DFT results

Crystal, Space group, Method, Remark, Result
Li2SrV2O7, I4/mmm, r2SCAN, or more, effective electron mass mn* in the direction of largest mass 50 m_0
FeOCl-type titanium nitride bromide, -, r2SCAN+D4, or more, effective electron mass mn* in the direction of largest mass 50 m_0; largest principal effective mass of holes 50 m_0
tetragonal CsBa2Ta3O10, P4/mmm, "a calculation of effective masses (r2SCAN on HSE06's structure, without spin-orbit coupling)", or more, effective electron mass mn* in the direction of largest mass 50 m_0; largest principal effective mass of holes 50 m_0
orthorhombic CsGeIBr2, Amm2, r2SCAN+rVV10, -, effective electron mass mn* in the direction of largest mass 1.25 m_0; CB to CB+1 separation ΔE at the CBM k-point 0.39 eV; minimum energy separation to the next conduction band for states near the CBM 0.31 eV
SmSI-type hafnium nitride chloride, -, "a calculation of effective masses (r2SCAN on HSE06+D3's structure, without spin-orbit coupling)", or more, effective electron mass mn* in the direction of largest mass 50 m_0
tetragonal SrTiN2, P4/nmm, r2SCAN, or more, effective electron mass mn* in the direction of largest mass 50 m_0
orthorhombic LuBiS2I2, Pmmn, r2SCAN+D4, or more, effective electron mass mn* in the direction of largest mass 50 m_0; largest principal effective mass of holes 50 m_0
tetragonal CsCa2V3O10, P4/mmm, r2SCAN, or more, effective electron mass mn* in the direction of largest mass 50 m_0; largest principal effective mass of holes 50 m_0